## abstraction SiH2I2(g) + CH3(g) → SiH2I(g) + CH3I(g)
CCSD(T)//ωB97X-D3(BJ) results
ΔrH(298 K): 66.7 kJ/mol

## the gas-phase reaction IrO2 → IrO + O
ωB97M-V//PBE0-D3(BJ) results
remark: not checked against measurements; spin-orbit coupling is treated only roughly
ΔrH(298 K): 523.1 kJ/mol

## gas-phase reaction As(OEt)3 + NH3 → As(NH2)(OEt)2 + EtOH
r²SCAN-D4//PBE0-D3(BJ) results
remark: not checked against measurements
ΔH_rxn at 298 K: 31.5 kJ/mol

## gas-phase reaction Sn(NEtMe)4 + NH3 → Sn(NH2)(NEtMe)3 + HNEtMe
ωB97M(2)//PBE0-D3(BJ) results
remark: not checked against measurements
ΔH_rxn at 298 K: -0.2 kJ/mol

## the gas-phase reaction Al(NEt2)3 + HF → AlF(NEt2)2 + HNEt2
ωB97M(2)//PBE0-D3(BJ) results
remark: not checked against measurements
ΔH_rxn at 298 K: -108.6 kJ/mol

## the gas-phase protolysis SiH(CH3)3 + CH3OH → Si(CH3)3(OCH3) + H2
PW6B95-D3(BJ)//ωB97X-D3(BJ) results
ΔrH(298 K): -95.7 kJ/mol

## the gas-phase reaction MgCp2 + NH3 → MgCp(NH2) + CpH
PBE0-D3(BJ) results
remark: not checked against measurements
ΔH_rxn at 298 K: 103.1 kJ/mol
ΔS(298 K, 1 bar) for the reaction: 62 J/(mol K)

## gas-phase reaction Al(CH3CH(CH2)CH3)2(CH3) → Al(CH3CH(CH2)CH3)(CH3) + CH3CH(CH2)CH3
ωB97M-V//PBE0-D3(BJ) results
remark: not checked against measurements
ΔrH(298 K): 340.4 kJ/mol